crystal & space group & case & functional & remark & result \\
\hline
the gas-phase dissociative ionization e⁻ + AlMe(tBu) → Al(tBu)⁺ + CH3 + 2 e⁻ & - & - & r2SCAN-D4//ωB97X-D3(BJ) & not checked against measurements & thermochemical threshold energy at 0 K 8.81 eV \\
F/α-cristobalite SiO2(101) at a coverage of 4.9 nm⁻² & - & etch step (*O)2SiF2 + ClF3(g) → (*O)SiF3 + *OClF2 (ClF3 breaking the Si-O back bond; once the site has reacted with 1 HF), A_cell = 1.63 nm² & rev-vdW-DF2//r2SCAN+rVV10 & not checked against measurements; other bonds change too & reaction energy (from the separated reactants to the product) -0.26 eV \\
amorphous InGaZnO4 (cooled at 3 K/ps) & - & O atom (bonded to 1 In, 1 Ga and 1 Zn; 3.34 Å from the defect) at interstitial H (charge +1; as a hydroxyl; nearest metals Ga at 2.3 Å, Ga at 2.6 Å, In at 2.8 Å, In at 3.1 Å and In at 3.1 Å) & r2SCAN & not checked against measurements; a learned potential made the glass; without the cell's charged background, about 0.2 eV higher per unit of positive charge; with the core hole its sign may differ & initial-state O 1s binding-energy shift (relative to its element's mean in the defect-free film) 0.06 eV; initial-state O 1s binding-energy shift (relative to the same atom without the defect) 0.06 eV \\
gas-phase reaction Hf(NMe2)4 → Hf(NMe2)3 + NMe2 & - & - & a collision-limit estimate on ωB97M(2)//PBE0-D3(BJ) & not checked against measurements & log10 of an upper bound on the high-pressure rate constant in s⁻¹ (200 °C) -24.5; log10 of an upper bound on the high-pressure rate constant in s⁻¹ (300 °C) -16.8; log10 of an upper bound on the high-pressure rate constant in s⁻¹ (400 °C) -11.5 \\
complexation of aqueous [Ge(C6H4O2)(OH)2(H2O)] by C6H6O2 to form [Ge(C6H4O2)2(H2O)2] with loss of H2O & - & ligand, in any protonation state: catecholate & PBE0-D3(BJ)/SMD//B3LYP-D4 with no outer waters & not checked against measurements, and ωB97M-V/SMD's mean absolute error on binding constants is 8.1 log units & log10 of the equilibrium constant at 25 °C -1.8 \\
GeH(SiH3)(OH)-SiH3 + HO2⁻ reaction in aqueous solution (Ge–Si bond oxidation, SiGe cluster model) & - & 3 additional explicit water molecules, 1 M etchant, stepwise oxidation & r2SCAN-D4/SMD//B3LYP-D4 & this method missed its lab check; the change with temperature is unreliable; ωB97M-V's barriers for Ge and SiGe are far above those from measured etch rates & log10 of the Eyring rate per bond in s⁻¹ (80 °C, 1 mol/L of etchant) 8.1 \\
orthorhombic antipolar ZrO2 (space group No. 61, Pbca) containing cerium on 25% of its cation sites & - & relaxed lattice parameters and positions (zero stress), one Zr24Ce8O64 SQS, no configurational averaging & HSE06 on r2SCAN+rVV10 geometries & not checked against measurements & calculated band gap (counting any defect levels) 3.84 eV \\
Al-Ta co-doped m-HfO2 (P21/c), 6.25 cat% Al and 6.25 cat% Ta & - & film constrained in plane to the (001) net of the polar phase, biaxially strained by -2%, own lowest-energy orientation, alloy modeled by one Hf28Al2Ta2O64 SQS & LDA & not checked against measurements & shortest edge of the pseudocubic cell 4.842 Å; middle edge of the pseudocubic cell 5.075 Å; longest edge of the pseudocubic cell 5.269 Å \\
In2O3 (Ia-3) with Sc on 3.12% of the In sites (9.5×10²⁰ cm⁻³) & - & periodic array of neutral dopants, site beside 6 O, at the undoped r2SCAN lattice, a competing form, moved to the site beside 6 O, site symmetry -3 & r2SCAN & not checked against measurements & energy relative to the preferred form with site symmetry 2 0.05 eV; mean nearest-neighbor distance of Sc 2.143 Å; displacement of Sc from the lattice site 0.00 Å \\
a-In-Ga-O (cation ratio In:Ga = 3:1) & - & O atom (bonded to 2 In and 1 Ga; to 3 In and 1 Ga without the defect; 2.84 Å from the defect) at an O vacancy holding one H (charge -1; as H on metal; the missing O was bonded to 2 In and 1 Ga; nearest metals In at 2.0 Å, In at 2.0 Å, In at 3.4 Å, In at 3.4 Å and In at 3.5 Å) & LAK on r2SCAN geometries & such values missed their lab check; a learned potential made the glass; metals trap two of the electrons, and in HSE06 such forms are almost never as stable as charge +1 & quadrupole coupling C_Q of ¹⁷O 4.31 MHz \\
Al & Fm-3m, cubic & Ge substitutional (Ge(Al)) & RPBE & the same calculation in PBEsol missed its lab check & isotropic principal value of the elastic dipole (positive if it expands the crystal) 1.2 eV \\
gas-phase reaction MoBr5 → MoBr4 + Br & - & - & PBE0-D3(BJ) & - & Mo-Br distance to the leaving ligand in the reactant 2.433 Å; total Wiberg-Mayer bond order to the leaving ligand 0.94; relaxed force constant of the bond that breaks 154 N/m; Bader charge on the leaving ligand in the reactant -0.38 e; electronic dissociation energy to unrelaxed fragments 208 kJ/mol \\
amorphous phase of In-Ga-Zn-O with 5:1:3 cation stoichiometry & - & O atom (bonded to 1 Ga and 2 Zn; 3.34 Å from the defect) at an O vacancy (charge +2; the missing O was bonded to 1 In, 1 Ga and 2 Zn; nearest metals Zn at 2.0 Å, Zn at 2.3 Å, In at 2.6 Å, Ga at 2.9 Å and Ga at 3.2 Å) & r2SCAN & not checked against measurements; a learned potential made the glass; includes a lasting rearrangement of the glass; without the cell's charged background, about 0.2 eV higher per unit of positive charge; with the core hole its sign may differ & initial-state O 1s binding-energy shift (relative to its element's mean in the defect-free film) -0.26 eV; initial-state O 1s binding-energy shift (relative to the same atom without the defect) -0.06 eV \\
CH2C(ads) → CH2(ads) + C(ads) on Ru(10-15) & - & - & harmonic transition-state theory on optB88-vdW//rev-vdW-DF2 & the same calculation in rev-vdW-DF2 missed its lab check on barriers & log10 of the forward rate constant in s⁻¹ (200 °C) -0.1; log10 of the forward rate constant in s⁻¹ (300 °C) 2.2; log10 of the forward rate constant in s⁻¹ (400 °C) 3.9; log10 of the backward rate constant in s⁻¹ (300 °C, per site at unit coverages) 4.6 \\
bare AlN (10-10) substrate & - & C atom (in C2H5S; bonded to 3 H and C) of reacted EtSH (split into C2H5S (on Al) and H (on N)), θ = 1.08 nm⁻² & PBEsol ΔSCF on r2SCAN+rVV10 geometries & its lab check passed, but had no case like this; other products may be lower & core-level C 1s binding energy (from the vacuum level of the adsorbate-free surface, calibrated to one measured line) 289.61 eV \\
free-standing wurtzite (P6_3mc) ZnO(10-10) slab with 6 cation layers & - & 2×1 cell, with 2 × (O replaced by 2 F) on each face per 34 Å² cell & r2SCAN+rVV10 & not checked against measurements & mean cation Bader charge in cation layer 1 (counted from the surface, mean of both faces) 1.36 e; mean cation Bader charge in cation layer 2 (counted from the surface, mean of both faces) 1.28 e; mean cation Bader charge in cation layer 3 (counted from the surface, mean of both faces) 1.27 e \\